Computed values

* ferroelectric t-PbTiO3(001) (P4mm) between (001)-oriented aluminum plates with no voltage across them, 17 cation planes thick, ending in TiO2, fcc Al strained to fit the film, abrupt single-domain model, planes counted from the interface that the polarization points away from: r2SCAN+rVV10 (remark: not checked against measurements) out-of-plane polar off-centering of cations relative to anions in cation plane 1 0.43 Å, out-of-plane polar off-centering of cations relative to anions in cation plane 2 0.48 Å, out-of-plane polar off-centering of cations relative to anions in cation plane 3 0.35 Å, out-of-plane polar off-centering of cations relative to anions in cation plane 4 0.47 Å, out-of-plane polar off-centering of cations relative to anions in cation plane 5 0.33 Å, out-of-plane polar off-centering of cations relative to anions in cation plane 6 0.45 Å